Calculated properties

Formula	Space group	Case	Theory	Remark	Result
the reaction Si3H8* + Cl* → SiH3SiH2SiH2* + HCl* on Si-terminated tetragonal MoSi2(112)	-	-	r2SCAN+rVV10//rev-vdW-DF2	not checked against measurements	energy change of the surface reaction, each species adsorbed on its own 0.61 eV
HfZrO4	P21	P on Zr's site, an ordered alloy	DFT-r2SCAN	-	net atomic charge of P from Bader analysis, defect charge state +1 3.83 e; net atomic charge of P from Bader analysis, defect charge state -1 2.30 e
reaction Ni(CH2CHCH2)2(g) + Si2H6(g) → NiSi2(s) + CH3CHCH2(g) + CH2CCH2(g) + 3 H2(g)	-	-	CCSD(T) with measured sublimation enthalpies and rev-vdW-DF2's formation energy of the solid	-	ΔH_rxn(298 K) -1.40 eV
isolated neutral Ni–La atom pair	-	lowest state identified, atoms colliding head-on, vs. initial relative kinetic energy	scalar-relativistic LDA	not checked against measurements	classical turning point at 1 eV 1.589 angstrom; classical turning point at 3 eV 1.543 angstrom; classical turning point at 10 eV 1.436 angstrom; classical turning point at 30 eV 1.275 angstrom; classical turning point at 100 eV 1.057 angstrom; classical turning point at 300 eV 0.854 angstrom
transition state in the aqueous cleavage of the Si-Cl bond of Si(OH)3-Cl by OH⁻	-	3 further explicit waters, etchant at 1 mol/L, direct path with no adduct; at this point: Si-O forms, Si-Cl breaks and 2 H transfers	ωB97M-V/SMD//B3LYP-D4	-	Wiberg bond index of the Si–Cl bond to the leaving group 0.58; partial charge on the central Si from IAO population analysis 1.74 e; charge of the departing Cl atom in the intrinsic atomic orbital basis -0.55 e; Wiberg bond index of the forming Si–O bond 0.24
glassy In₂O₃	-	O atom (bonded to 4 In; 3.44 Å from the defect) at interstitial H (charge -1; as a hydroxyl; nearest metals In at 2.4 Å, In at 2.5 Å, In at 2.6 Å, In at 2.8 Å and In at 3.1 Å)	DFT-r2SCAN	not checked against measurements; a learned potential made the glass; the structure isn't a minimum in HSE06; metals trap two of the electrons, and in HSE06 such forms are almost never as stable as charge +1; includes a lasting rearrangement of the glass; without the cell's charged background, about 0.2 eV higher per unit of positive charge; with the core hole its sign may differ	O 1s BE shift (initial state only) vs. mean O BE of the defect-free film -0.13 eV; initial-state chemical shift of the O 1s XPS binding energy from the same atom's defect-free value -0.14 eV
bare Ru(0001) surface	-	reaction HfCp(OMe)3 → Hf(C5H5)(OMe)2* + OMe* (HfCp(OMe)3 = (cyclopentadienyl)trimethoxohafnium) at a full inhibitor layer of acetic acid (bound by AcOH → C2H3O2* + ½ H2; 7.6 per nm²), less one molecule per cell,, surface cell area 1.57 nm²	rev-vdW-DF2//r2SCAN+rVV10	not checked against measurements; a product has no bond to the surface, and might desorb; the inhibitors move aside, over an unknown barrier	reaction energy to the adsorbed products, relative to the separated reactants -0.29 eV
OH-terminated amorphous Al₂O₃ (7.2 OH nm⁻²)	-	surface O atom (bonded to H and 2 Al; 2.4 Å below the surface's top heavy atom; one of 3 alike)	HSE06 ΔSCF on r2SCAN+rVV10 geometries	one small patch, and a learned potential made the glass; the surface is metastable, as it has a lower form	EB(O 1s) (E_vac = 0, calibrated to one experimental line) 537.49 eV; O 1s binding energy shift relative to the substrate peak 1.50 eV
clean monoclinic ZrO₂(1̄11) substrate after N₂O adsorption	-	molecularly adsorbed at 0.75 per nm²	r2SCAN+rVV10	-	adsorption energy, negative when adsorption is favourable -0.54 eV
gaseous tetrahydrofuran (THF)	-	C atom (bonded to 2 H and 2 C; one of 2 alike), isolated gas-phase molecule	PBEsol ΔSCF on r2SCAN+rVV10 geometries	-	EB(C 1s) (E_vac = 0, calibrated to one experimental line) 290.89 eV; EB(C 1s) − EB(C 1s of C bonded to 4 H in gas-phase CH₄) 0.05 eV
Pt (platinum)	Fm3̄m	Mo replacing Pt at the peak of the γ-surface path for a 1/6[112̄] displacement on (111)	DFT-r2SCAN	not checked against measurements; the reference site may not be converged	E_seg at the site nearest the fault plane, negative for binding -0.032 eV; segregation energy at the lowest-energy site near the fault (negative = bound) -0.045 eV; change in fault energy per 1% of sites, estimated for a dilute random solid solution -5.5 mJ/m²
Ni/Si-terminated NiSi(111) with adsorbed SiH₃I	-	-	rev-vdW-DF2	this method missed its lab check on binding energies	harmonic Gibbs free energy of adsorption at 10 Pa and 200 °C 0.62 eV; harmonic Gibbs free energy of adsorption at 10 Pa and 300 °C 0.84 eV; harmonic Gibbs free energy of adsorption at 10 Pa and 400 °C 1.06 eV
gas-phase dissociative electron attachment e⁻ + SiHMeCl2 → SiHMeCl⁻ + Cl	-	-	B2GP-PLYP-D3(BJ)//ωB97X-D3(BJ)	not checked against measurements	thermochemical threshold at 0 K 3.24 eV
amorphous indium gallium oxide with an atomic In:Ga ratio of 1:2	-	O atom (bonded to 3 Ga; 2.78 Å from the defect) at an O vacancy holding two H (charge +2; as one H on metal and a hydroxyl; the missing O was bonded to 4 Ga; nearest metals Ga at 1.8 Å, Ga at 2.0 Å, Ga at 2.2 Å, Ga at 2.2 Å and Ga at 3.3 Å)	LAK on r2SCAN geometries	such values missed their lab check; a learned potential made the glass	NQCC C_Q for ¹⁷O 5.96 MHz
5-layer stack of WSe2 in AbA BcB CbC BaB AbA stacking	-	registry given bottom first, anions in caps	rev-vdW-DF2	not checked against measurements	vertical distance between the adjacent surface atomic planes of layers 1 and 2, counted from the bottom 3.185 angstrom; vertical distance between the adjacent surface atomic planes of layers 2 and 3, counted from the bottom 3.178 angstrom; vertical distance between the adjacent surface atomic planes of layers 3 and 4, counted from the bottom 3.186 angstrom; vertical distance between the adjacent surface atomic planes of layers 4 and 5, counted from the bottom 3.176 angstrom
RhAl (rhodium aluminide)	Pm3̄m	freestanding 4-nm-thick (110)-oriented thin film, 19 monolayers	DFT-r2SCAN	-	relaxed d_1,2 (top layer = 1) 2.109 angstrom; relaxed d_2,3 (top layer = 1) 2.100 angstrom; relaxed d_3,4 (top layer = 1) 2.103 angstrom
zincblende boron phosphide	F4̄3m	sulfur replacing phosphorus (S(P)), defect charge +1, carrier-phonon scattering not included	HSE06 (partly with r2SCAN force constants) + T-matrix and Boltzmann transport	the same calculation in r2SCAN missed its lab check on dopants that give free carriers	threshold defect concentration (10% decrease in lattice thermal conductivity κ_lat, 300 K) 2.4e+20 cm^-3
loss of one H atom from adsorbed CHNH to the surface, forming HCN* and H*, on Si-terminated TiSi₂ (C54) (111)	-	-	optB88-vdW//rev-vdW-DF2	not checked against measurements	energy change of the surface reaction, each species adsorbed on its own 0.20 eV
a-In–Ga–Zn–O with cation ratio In:Ga:Zn = 4:1:1	-	In atom (bonded to 6 O; 2.53 Å from the defect) at interstitial H (charge +1; as a hydroxyl; nearest metals Ga at 2.5 Å, In at 2.5 Å, In at 2.5 Å, Zn at 2.7 Å and In at 3.3 Å)	LAK on r2SCAN geometries	such values missed their lab check, which had only other elements; a learned potential made the glass	C_Q (e²qQ/h) of ¹¹⁵In 208 MHz
amorphous Ga-Zn oxide (Ga:Zn = 1:2)	-	Zn atom (neighbours O at 1.93, 1.96 and 2.11 Å; H at 1.71 Å; nearest metal Zn at 2.84 Å; 1.71 Å from the defect) at an O vacancy holding one H (charge +1; as H on metal; the missing O was bonded to 4 Zn; nearest metals Zn at 1.8 Å, Zn at 2.0 Å, Zn at 2.5 Å, Zn at 3.0 Å and Ga at 3.0 Å)	HSE06 ΔSCF on r2SCAN geometries	not checked against measurements; a learned potential made the glass; without the cell's charged background, about 0.2 eV higher per unit of positive charge	XPS chemical shift ΔEb of the Zn 2p level relative to its mean in the defect-free film 0.15 eV
the reaction SiH2N(CH3)2* → N(CH3)2* + SiH2* on Si-terminated CoSi2(111)	-	-	RPBE//rev-vdW-DF2	-	transition-state energy relative to the adsorbed reactant 0.76 eV
gas-phase dissociation SiEt2Cl2⁺ → SiEt2Cl + Cl⁺	-	-	ωB97M-V//ωB97X-D3(BJ)	not checked against measurements	energy of dissociation at 0 K 8.47 eV
Ga single atom on pristine 1T-phase PtS₂ monolayer, free-standing	-	as adsorbed	r2SCAN+rVV10	this method missed its lab check	out-of-plane distance from the center plane of the sheet 3.08 angstrom
amorphous InGaZnO4 of low density (4.75 g/cm³)	-	Zn atom (bonded to 4 O; 2.77 Å from the defect) at interstitial H (charge -1; as H on metal; nearest metals In at 1.8 Å, Ga at 2.7 Å, Zn at 2.8 Å, Ga at 3.1 Å and In at 3.3 Å)	DFT-r2SCAN	such values missed their lab check; a learned potential made the glass; usually not the lowest form at this charge	⁶⁷Zn NQCC (C_Q) 36.4 MHz; quadrupolar asymmetry parameter ηQ 0.74